* ZnTe [F-43m], Al_i: r2SCAN+rVV10 (remark: this charge state isn't settled) distance from the Al atom to its nearest neighbour, Te (charge +3) 2.61 Å, distance from the Al atom to its nearest neighbour, Zn (charge -1) 2.49 Å
* Bi3SbTe6 [R-3m], Al_i, atomically ordered alloy: HSE06 hybrid DFT (remark: this charge state isn't settled) distance from the Al atom to its nearest neighbour, Te (charge +3) 2.57 Å, distance from the Al atom to its nearest neighbour, Te (charge +1) 2.65 Å
* rhombohedral Sb2Te3 [R-3m], Al on Sb's site: DD-RSH-CAM distance from the Al atom to its nearest neighbour, Te (charge 0) 2.79 Å, displacement of the Al atom from the lattice site (charge 0) 0.20 Å